Mg replacing Bi in Fr2AgBiCl6 (space group Fm-3m) (site fraction 1/4) was studied in PBEsol (remark: doubtful: a reported test of magnetic order or of stability may not show what is said of it), where its substitution energy equals -1.71 eV.
Neutral interstitial H in La8As3PSe4 (space group R-3m) (32-site supercell, all Δμ = 0 relative to the elemental phases) was studied in PET-MAD-S 1.6 (machine-learned potential), where its formation energy equals -0.17 eV.
Within HSE06, the (110) facet of MoPt3Cu2 (space group P4/mmm) (11.7 Å slab) is found to have a theoretical band gap of 0.00 eV.
Within HSE06, Cd2ZnSeTe2 (space group Cm) is found to have a shortest distance between two atoms of 2.466 Å.
Within r²SCAN, an atomically thin sheet of ordered In0.25Ga0.75Te0.5Se0.5 (space group Cm) (2 ML) (remark: doubtful) is found to have an electron affinity of 4.64 eV.
Within HISS+SOC, the (001) facet of CdHfF6 (space group Fm-3m) (12.6 Å slab) is found to have an ionization energy of 11.95 eV.
BaCaGa (space group P4/nmm) was studied in MACE-MPA-0 (machine-learned potential) (remark: without LO-TO splitting), where its highest zone-center phonon equals 175 cm⁻¹.
Within HSE06, a (001) film of LiCaAs (about 8 Å thick, with Ba for the outermost Ca) is found to have a theoretical smallest direct gap of 0.778 eV.
Neutral antisite Co on the Ru sublattice in ordered Ta0.5Nb0.5Ru2Co (space group P4/mmm) (periodic cell with 32 atoms) was studied in r²SCAN, where its mean outward shift of the defect site's first shell of neighbours equals -0.028 Å and its largest shift of a host atom equals 0.036 Å.
Within HSE06, the (11-20) facet of Zr3NbN4 (space group R-3m) (8.0 Å slab) is found to have a density of states within about 0.2 eV of the Fermi level of 0.405 states/eV per atom.
Within r²SCAN, BaSrIn (space group F-43m) is found to have a formation energy of -0.34 eV per atom.
Within r²SCAN, Co4NiCu2 (space group C2/m) is found to have a volume of 11.0 Å³ per atom.
The (10-10) facet of MnNi5 (space group P-62m) (3.7 Å slab) was studied in PBEsol, where its surface energy equals 2.73 J/m².
Within PET-OMat-S (machine-learned potential), NiGeP3 (space group Cc) is found to have a formation energy of -0.22 eV per atom.
Within HSE06+D3(BJ), an atomically thin sheet of V2SnPt2Se10 (space group Cm) (2 ML) is found to have a magnetic moment of 0.13 μB per atom.
The (10-10) facet of Ti2ZnN MAX phase (5.2 Å slab) was studied in PBEsol, where its density of states within about 0.2 eV of the Fermi level equals 0.809 states/eV per atom.
Within HSE06, Rb2BaCd2S4 (space group C2/m) is found to have a formation energy of -1.26 eV per atom.
Within TASK, P replacing Mg (site 1 of 2) in β-MgMoO4 (25% P-doped) is found to have a net spin moment of the cell of 1 μB.
The (001) surface of Zr3NbN3 (space group Cmcm) (9.2 Å film) was studied in r²SCAN, where its theoretical band gap equals 0.00 eV.
ordered Be2Hf0.75Zr0.25 (space group Fmmm) was studied in PET-OMAD-S (machine-learned potential), where its bulk modulus equals 114 GPa.
Sn replacing Al (site 1 of 5) in ordered W0.5Mo0.5Al5 (space group P312) (site fraction 1/30) was studied in GAM, where its density of states within about 0.4 eV of the Fermi level equals 0.214 states/eV per atom.
Within PBEsol, BaCuCoF6 (space group C2) is found to have a magnetic moment of 0.44 μB per atom.
The (101) facet of TiNi2Si3 (space group I4/mmm) (7.3 Å slab) was studied in r²SCAN, where its density of states within about 0.2 eV of the Fermi level equals 0.454 states/eV per atom.
Ti2Pd3Au4 (space group C2/m) was studied in HSE06, where its theoretical band gap equals 0.00 eV.